{"compound": "one adsorbed Mn atom on an Ag(100) substrate", "method": "transition-state theory on PBEsol with r²SCAN+rVV10's prefactor", "remark": "the same calculation in r2SCAN+rVV10 missed its lab check on barriers; the prefactor is assumed, and may be tenfold off", "per-path rate constant for adatom exchange with a surface atom at 25 °C [s⁻¹]": 860, "per-path rate constant for adatom exchange with a surface atom at 100 °C [s⁻¹]": 73000, "per-path rate constant for adatom exchange with a surface atom at 250 °C [s⁻¹]": 1.1e+07, "per-path rate constant for adatom exchange with a surface atom at 400 °C [s⁻¹]": 1.9e+08}
{"compound": "a free-standing (111) film of 6 cation layers cut from monoclinic (P21/c) Hf0.5Zr0.5O2", "system": "Hf and Zr in alternate planes, bare, doped with 1 Ge for Hf per 49 Å² cell, dopants in the outermost cation layer", "method": "one-shot HSE06 on r²SCAN+rVV10 orbitals and geometries", "remark": "the same calculation in r2SCAN+rVV10 missed its lab check; includes a lasting rearrangement of the host", "Ge dopant segregation energy referenced to the mid-film position, negative for favorable segregation [eV per Ge]": -1.053}
{"compound": "CH3CHI* on PF3-precovered Ir(111), 2.9 PF3 nm⁻²", "system": "slab area 1.03 × 10⁻¹⁴ cm² per cell", "method": "rev-vdW-DF2", "remark": "this method missed its lab check on clean surfaces; an adsorbed state may be short-lived", "E_form (ref. CH4(g), HI(g), H2(g)) [eV]": 0.65}
{"compound": "hydroxylated m-ZrO2(-111) slab carrying 4.5 bridging OH groups per square nanometre", "system": "reaction O-H* + Zr(MeCp)2Me(OMe) → O-Zr(MeCp)2Me* + MeOH (first ligand exchange), simulation box cross-sectional area: 1.33 nm2", "method": "HSE06-D3(BJ)//r²SCAN+rVV10", "remark": "r2SCAN+rVV10 missed its lab check on barriers; a higher saddle may lie on the way", "reaction barrier with respect to the adsorbed initial state [eV]": 0.69, "E(TS) − E(separated reactants) [eV]": -1.36, "reverse activation energy relative to the adsorbed products [eV]": 0.24, "overall kinetic barrier (largest E_later − E_earlier over all pairs of states, counting desorption) [eV]": 0.70}
{"compound": "InP(110) at zero adsorbate coverage", "system": "etch step (*Br)(*P)InBr2 → the surface without it + InBr3(g) (InBr3 leaving; once the site has reacted with 3 Br2), periodic surface cell, 1.47 nm² in area", "method": "r²SCAN+rVV10", "remark": "not checked against measurements", "ΔE_rxn including desorption of the products [eV]": 1.55, "product desorption energy [eV]": 2.00}
{"compound": "H-terminated Si(100)-(2×1), one H per dimer atom", "system": "etch step (*Si)Si(OH)3 + H2O(g) + H2O(g) → *SiH + H2O(g) + Si(OH)4(g) (H2O breaking the last Si-Si back bond, with a second H2O as the proton's relay; once the site has reacted with 2 H2O), periodic surface cell, 1.18 nm² in area", "method": "transition-state theory on ωB97M-V//r²SCAN+rVV10", "remark": "r2SCAN+rVV10 missed its lab check on barriers; a higher saddle may lie on the way; the saddle may be that of another motion", "log10 of the rate coefficient in s⁻¹ for crossing the activation barrier from the adsorbed state, 25 °C": -8.2, "log10 of the rate coefficient in s⁻¹ for crossing the activation barrier from the adsorbed state, 250 °C": 0.6, "log10 of the rate coefficient in s⁻¹ for crossing the activation barrier from the adsorbed state, 600 °C": 5.2}
{"compound": "single adsorbed Nb atom on θ-TaN(0001) bearing a full NH layer at the next N positions", "system": "not reacted with the substrate", "method": "RPBE", "remark": "the same calculation in r2SCAN+rVV10 missed its lab check; rests on an intact structure that is metastable against reacting with the surface; an idealized termination", "adatom binding energy Eb, free-atom reference (positive = bound) [eV]": 4.41}
{"compound": "Ge (Fd-3m) doped with 1.56 at.% substitutional Mg (6.8×10²⁰ cm⁻³)", "system": "periodic arrangement of neutral dopant atoms, undoped bulk r2SCAN cell dimensions, without spin-orbit coupling, E_CBM evaluated at L", "method": "HSE06 on r²SCAN geometries", "remark": "this method missed its lab check; the band edge that is followed isn't the host's outermost in this method", "calculated hole-induced band gap change in the pristine host (jellium model, equal carrier density) [eV]": -0.029}
{"compound": "wurtzite-structure ZnO containing 4.17 at.% lithium and 4.17 at.% boron relative to total cations", "system": "cell relaxed to zero stress, single Zn44Li2B2O48 SQS, lowest-energy polarization inversion path found with no imposed uniformity, 48 f.u.", "method": "HSE06 on r²SCAN+rVV10 geometries", "remark": "not checked against measurements", "activation barrier for ferroelectric switching [meV per formula unit]": 51.2}
{"compound": "amorphous indium gallium zinc oxide with an atomic ratio of In:Ga:Zn = 2:1:2", "system": "Zn atom (neighbours O at 2.03, 2.04, 2.21 and 2.40 Å; H at 1.58 Å; nearest metal Zn at 2.68 Å; 1.58 Å from the defect) at two interstitial H from a split H2 (charge 0; as one H on metal and a hydroxyl; the metals nearest to either H are Zn at 1.6 Å, In at 2.7 Å, In at 2.8 Å, Zn at 2.8 Å and In at 3.1 Å)", "method": "LAK on r²SCAN geometries", "remark": "such values missed their lab check; a learned potential made the glass", "⁶⁷Zn C_Q [MHz]": -31.1, "ηQ": 0.65}
{"compound": "monoclinic HfO2", "space_group": "P21/c", "system": "F on O's site next to La on Hf's site, charge +1, spin 1/2, on the O site with 3 Hf at a mean 2.08 Å, about C1 symmetry, nucleus: O with 2 Hf at 2.04 to 2.11 Å, 1 O at 2.09 Å and 1 La at 2.35 Å, with the most spin", "method": "r²SCAN on HSE06 geometries", "remark": "in a test radical the isotropic part was over 25% off the all-electron value", "isotropic ¹⁷O hyperfine constant A_iso [MHz]": -78.0, "¹⁷O anisotropic hfi parameter (A∥ − a)/2 [MHz]": -76.2}
{"compound": "an adatom of Au on free-standing monolayer WSe2 (2H) under 2% biaxial tension", "method": "dielectric-dependent range-separated hybrid r²SCAN", "equilibrium charge state at midgap [e]": 0.00, "highest accessible stable charge state q [e]": 1, "minimum stable charge state [e]": -1}